First-principles data

DFT (r2SCAN) gives triclinic Cd<sub>3</sub>ZnMg<sub>2</sub>Se<sub>4</sub>Te<sub>2</sub> [P1, No. 1] (remark: doubtful) a hole mass (harmonic mean over directions) of 0.340 m_e.
hybrid DFT (HSE06) gives triclinic VNbCoO<sub>6</sub> [P1, No. 1] (remark: doubtful) a hole mass (harmonic mean over directions) of 4.561 m_e.
DFT (PBEsol) gives Mg2Si2P3As [C2] a hole mass (harmonic mean over directions) of 0.311 m_e, a shear modulus (Hill average) of 30.47 GPa, a Young's modulus (Hill average) of 80.08 GPa, a Poisson's ratio (Hill average) of 0.314 and a longitudinal speed of sound in a polycrystal of 6.507 km/s.
DFT (PBEsol) predicts that trigonal Ti<sub>2</sub>HfGeC<sub>4</sub> [P3m1, No. 156] (remark: doubtful) has a hole mass (harmonic mean over directions) of 0.975 m_e.
optPBE-vdW predicts that monoclinic ZrMg<sub>2</sub>S<sub>3</sub>O [Cm, No. 8] has a hole mass (harmonic mean over directions) of 0.696 m_e.
DFT (r2SCAN) gives trigonal Sb<sub>3</sub>GaP<sub>4</sub> [P3m1, No. 156] a hole mass (harmonic mean over directions) of 0.307 m_e.
DFT (PBEsol) gives rhombohedral Zn<sub>3</sub>Cd<sub>4</sub>Se<sub>7</sub> [R3m, No. 160] a hole mass (harmonic mean over directions) of 0.198 m_e, a shear modulus (Hill average) of 19.18 GPa, a Young's modulus (Hill average) of 51.64 GPa, an elastic constant C11 of 83.98 GPa and an elastic constant C12 of 40.82 GPa.
mBJ gives InAl5N4As2 [R3] a hole mass (harmonic mean over directions) of 0.690 m_e.
rVV10 predicts that trigonal AlGeTe<sub>3</sub> [P-31m, No. 162] (remark: doubtful) has a hole mass (harmonic mean over directions) of 0.543 m_e.
DFT (PBEsol) predicts that trigonal Be<sub>5</sub>MgS<sub>2</sub>Te<sub>4</sub> [P3m1, No. 156] has a hole mass (harmonic mean over directions) of 0.417 m_e, a shear modulus (Hill average) of 29.74 GPa, a Young's modulus (Hill average) of 76.72 GPa, an elastic constant C11 of 107.4 GPa and an elastic constant C12 of 36.95 GPa.
AM05 predicts that rhombohedral ZrSnBr<sub>6</sub> [R-3, No. 148] has a hole mass (harmonic mean over directions) of 1.423 m_e, a shear modulus (Hill average) of 9.10 GPa, a Young's modulus (Hill average) of 21.35 GPa, an elastic constant C11 of 20.52 GPa and an elastic constant C12 of 0.62 GPa.
OFR2 predicts that monoclinic Al<sub>2</sub>InP<sub>2</sub>Sb [Cm, No. 8] has a hole mass (harmonic mean over directions) of 0.217 m_e.